WSSe [#8], (100)-plane biaxial strain: -0.8% by PBE+D3(BJ) -> unit-cell parameter a 25.65 Å, lattice constant b 3.191 Å, c-axis lattice parameter 5.523 Å, ρ 8.872 g/cm3, average nearest-neighbour interatomic distance 2.445 Å, minimum distance from W to its nearest neighbors 2.400 Å